GGA-PBEsol gives CaLa2HfO6 (space group R3) an E_form of -3.43 eV/atom.
HSE12s predicts that AgEuFS (space group P4/nmm) (remark: doubtful) has a calculated band gap E_g of 1.91 eV.
HSE predicts that Ag2AlSr (space group R3m) (with the lattice vectors of SrAg2Zn) has a density of electronic states g(E) within roughly 0.2 eV on either side of the Fermi level of 0.448 states/eV per atom and a mean magnitude of the group velocity on the Fermi surface of 7.370 10⁵ m/s.
r2SCAN+rVV10 predicts that Al4PtRu3 (space group Pmmm) (with the lattice vectors of Ru3NiAl4) has a calculated band gap E_g of 0.00 eV.
PET-OMAD-S (machine-learned potential) predicts that BiGaO3 (space group Pcca) (+1.2% uniaxial strain along [001]) has a strain energy of 0.351 meV atom⁻¹ and a σ_uniaxial (tensile > 0) of 0.674 GPa.
HSE06+D3(BJ) predicts that PtS4Ti (space group P-3m1) has a calculated E_g^dir of 0.772 eV.
r²SCAN gives AlAu2Sr (space group R-3m) (with the lattice vectors of SrPt2Al) a mean nearest-neighbour (NN) spacing of 2.746 Å and an avg. NN distance at the Au site (6 neighbors) of 2.705 Å.
GFN1-xTB (tight binding) predicts that AlB4N5 (space group Imm2) (remark: without LO-TO splitting) has an ω_max(Γ) of 1049 cm⁻¹.
r2SCAN+D3(BJ) predicts that Ga2O7Si2 (space group C2/m) has a volume of 10.3 Å^3/atom.
GGA-PBEsol predicts that Cs2HgSe4Si (space group I-4) has an elastic stiffness c33 of 23.61 GPa, an elastic stiffness c44 of 8.07 GPa, a Voigt-Reuss-Hill Poisson ratio ν_VRH of 0.349, a v_L (polycrystal) of 2.559 km s⁻¹, a polycrystalline shear wave velocity of 1.232 km s⁻¹ and a Debye temperature Θ_D from the average sound velocity of 129.0 K.
r2SCAN+SOC predicts that MgZr3C (space group Pm-3m) has a density of electronic states g(E) within roughly 0.2 eV on either side of the Fermi level of 0.479 states/eV per atom.
PET-MAD-S 1.6 (machine-learned potential) gives CdPb2SSe2 (space group Cmc21) a Debye temperature Θ_D from the average sound velocity of 150.6 K.